Formula  Space group  System  Theory  Remark  Result
Fe₂Sn  Cmmm  -  revPBE  -  near-Fermi-level density of states (DOS, window half-width ≈ 0.4 eV) 0.998 states/eV per atom; max. atomic spin moment ms 1.775 Bohr magnetons
pentaniobium trisilicide (Nb₅Si₃)  I4/mcm  -  optB88-vdW  -  near-Fermi-level density of states (DOS, window half-width ≈ 0.4 eV) 0.426 states/eV per atom
VSnSe₄  P2/m  -3% uniaxial deformation along [010]  r²SCAN  -  near-Fermi-level density of states (DOS, window half-width ≈ 0.4 eV) 0.470 states/eV per atom; max. atomic spin moment ms 1.500 Bohr magnetons
Hf6NbC4N3  R3m  +2% biaxial strain in the (11-20) plane, other dimensions held  r²SCAN  -  near-Fermi-level density of states (DOS, window half-width ≈ 0.4 eV) 0.208 states/eV per atom; E_strain 18.42 meV atom⁻¹; average in-plane stress (σxx + σyy)/2 (tensile > 0) 11.72 GPa
Ge₄Sb₃Br₃  P2₁/m  -  rev-vdW-DF2  -  near-Fermi-level density of states (DOS, window half-width ≈ 0.4 eV) 0.427 states/eV per atom
Ag₁₁CuSn₄  Amm2  +0.8% equibiaxial strain in (001)  GGA-PBE  -  near-Fermi-level density of states (DOS, window half-width ≈ 0.4 eV) 0.275 states/eV per atom; E_strain 0.444 meV atom⁻¹; average in-plane stress (σxx + σyy)/2 (tensile > 0) 0.540 GPa
K3W4O12  Im-3m  -  LDA  -  near-Fermi-level density of states (DOS, window half-width ≈ 0.4 eV) 0.171 states/eV per atom
Ta2ZrN3  P-6m2  -  GGA-PBEsol  -  near-Fermi-level density of states (DOS, window half-width ≈ 0.4 eV) 0.367 states/eV per atom
InGaNAs  Cm  -  PBEsol+D3(BJ)  -  near-Fermi-level density of states (DOS, window half-width ≈ 0.4 eV) 0.131 states/eV per atom
Pt₂Hg₂O₇  Fd-3m  +2% [001] uniaxial strain, lateral dimensions fixed  GGA-PBE  doubtful  near-Fermi-level density of states (DOS, window half-width ≈ 0.4 eV) 0.512 states/eV per atom
ordered Ta₀.₅Nb₀.₅O₂  I4₁md  -  GGA-PBEsol  -  near-Fermi-level density of states (DOS, window half-width ≈ 0.4 eV) 0.440 states/eV per atom
ReMo₃S₈  Imm2  -  LDA  -  near-Fermi-level density of states (DOS, window half-width ≈ 0.4 eV) 0.233 states/eV per atom